DFT results

formula; symmetry; case; functional; theoretical energy gap [eV]
CH4N2Se; Pmc21, No. 26; +3.6% shear deformation between [100] and [001]; LDA; 2.66